DFT results

Task: estimate the DFT-r2SCAN result for NaPdPS4 (space group I4/mcm) (remark: without LO-TO splitting).
Answer: highest zone-center phonon 583 cm-1

Q: What does DFT-r2SCAN give for triclinic F4 Sn1 Zn1 (space group P-1)?
A: The highest polar longitudinal frequency is 503 cm-1.

Task: estimate the DFT-r2SCAN result for Sr4Al6CrO16 (space group I-4m2).
Answer: nearest neighbours (Cr–O) 1.65 Å, nearest neighbours (Al–O) 1.73 Å and nearest neighbours (Sr–O) 2.60 Å

Task: estimate the DFT-r2SCAN result for ζ-vanadium(V) oxide (at 600 kelvin).
Answer: median speed (heat carriers along the worst direction) 2.3 km/s and median lifetime (heat carriers along the worst direction) 6.6 ps

Q: What does DFT-r2SCAN give for Sc3MgCu2 (space group P4/mmm)?
A: The highest phonon energy is 32 meV.

Task: estimate the DFT-r2SCAN result for trigonal Mg1 O6 Si1 Te1 (space group P-31c).
Answer: strongest infrared line 596 cm-1, strongest infrared line's intensity 3045 km/mol, total infrared intensity 6348 km/mol and highest polar longitudinal frequency 836 cm-1

Task: estimate the HSE06 + SOC result for hole carriers in trigonal O2 S1 Sr2 Te1 Zn2 (space group P3m1).
Answer: Seebeck coefficient at 600 K (doping 1e+18 per cm³) 480 μV/K, Seebeck coefficient at 600 K (doping 1e+19 per cm³) 282 μV/K and Seebeck coefficient at 600 K (doping 1e+20 per cm³) 95 μV/K

Task: estimate the r2SCAN + SOC result for conduction electrons in rhombohedral As4 Ga4 Hg1 Se1 (space group R3m) (remark: The undoped crystal's own electrons and holes change the coefficient by 10 μV/K or more up to 10¹⁸ per cm³ at 900 K, and the second set's often at heavier doping and lower temperature too. Those values hang on the gap, and on giving electrons and holes the same relaxation time. r2SCAN usually makes a gap too narrow. HSE06 gives these bands a gap of 0.90 eV).
Answer: highest power factor over relaxation time (with a coefficient of at least 100 microvolt per K, 600 K) 2.2 ×10¹⁰ W/(m K² s)

Task: estimate the DFT-r2SCAN result for orthorhombic ordered Mg$_{0.75}$Zn$_{0.25}$O (space group Cmmm) (at 300 kelvin).
Answer: frequency below which heat is carried in 100 nm grains (50%) 242 cm-1 and frequency below which heat is carried in 100 nm grains (90%) 416 cm-1

Q: What does r2SCAN and HSE06 give for monoclinic Ba3 Cu1 O6 Pt1 (space group C2/c)?
A: The static dielectric constant is 13.

Q: What does DFT-r2SCAN give for orthorhombic aluminum titanate (space group Cmc2$_1$)?
A: The vibrational free energy (50 K) is 84 meV/atom, the vibrational free energy (100 K) is 83 meV/atom, the vibrational free energy (200 K) is 78 meV/atom, the vibrational free energy (298 K) is 68 meV/atom, the vibrational free energy (600 K) is 2 meV/atom and the vibrational free energy (1000 K) is -139 meV/atom.

Q: What does DFT-r2SCAN give for orthorhombic La3 O8 Sr1 V1 (space group Cmcm) (remark: has imaginary modes; without LO-TO splitting)?
A: The highest zone-center phonon is 866 cm-1.

Q: What does r2SCAN+U give for rhombohedral Cr1 Ga2 O6 V1 (space group R3) (at 300 kelvin)?
A: The cubic forces at classical thermal displacements percent of harmonic is 13, the four phonon percent of heat carrying phonons scattering is 6 and the tunnelling percent of conductivity is 5.

Q: What does DFT-r2SCAN give for monoclinic Hf2 Te1 (space group C2/m) (at 600 kelvin)?
A: The cubic forces at classical thermal displacements percent of harmonic is 22, the four phonon percent of heat carrying phonons scattering is 5 and the tunnelling percent of conductivity is 9.

Task: estimate the DFT-r2SCAN result for cubic Al1 Ir1 Ru1 Ti1 (space group F-43m) (at 300 kelvin).
Answer: cubic forces at classical thermal displacements percent of harmonic 9, four phonon percent of heat carrying phonons scattering 2 and tunnelling percent of conductivity 0.00

Task: estimate the DFT-r2SCAN result for trigonal ordered ZnSe$_{0.2}$S$_{0.8}$ (space group P3m1).
Answer: volume 20 Å³/atom